{"compound": "BaTiO₃", "space_group": "Pm3̄m", "system": "constrained to the PbTiO₃ lattice", "method": "r2SCAN", "effective mass of electrons [m₀]": 0.60, "observed": "BaTiO3 (P4mm): electron mass = 6.5 m_e (n-type)"}
{"compound": "MgZnSeTe", "space_group": "Pmm2", "system": "biaxially strained by +1.5% in the (001) plane", "method": "r2SCAN", "effective mass of electrons [m₀]": 0.17}
{"compound": "InGaO3", "space_group": "Cm", "method": "PBEsol", "effective mass of electrons [m₀]": 0.28}
{"compound": "Pb₂ZrTiO₆", "space_group": "Pmm2", "system": "biaxially strained by -2.25% in the (001) plane", "method": "rev-vdW-DF2", "remark": "doubtful", "effective mass of electrons [m₀]": 1.12}
{"compound": "Na4Zn4AsP3", "space_group": "P-43m", "method": "PBEsol", "remark": "doubtful: the gap is so narrow that the bands may be inverted", "effective mass of electrons [m₀]": 0.02}
{"compound": "Al₂Ga₂P₃As", "space_group": "Pm", "system": "-1.6% [100] uniaxial strain", "method": "LDA", "effective mass of electrons [m₀]": 0.29}
{"compound": "InScAl₂Sb₄", "space_group": "Pmm2", "method": "PBEsol", "effective mass of electrons [m₀]": 0.58}
{"compound": "TiSiC₂", "space_group": "P6₃mc", "method": "AM05", "effective mass of electrons [m₀]": 0.68}
{"compound": "Tl₃SbTe₃", "space_group": "R3m", "system": "[11̄00]–[0001] shear strain: +3%", "method": "PW91", "effective mass of electrons [m₀]": 0.19}
{"compound": "Cd₂BeS₂Se", "space_group": "P3m1", "method": "GLLB-SC", "effective mass of electrons [m₀]": 0.19}
{"compound": "WMo3S8", "space_group": "P-6m2", "system": "-1% biaxial strain in the (0001) plane", "method": "PBE+D3(BJ)", "effective mass of electrons [m₀]": 0.54}
{"compound": "In₄GaAl₂P₇", "space_group": "R3m", "system": "under 2 GPa", "method": "SCAN", "effective mass of electrons [m₀]": 0.16}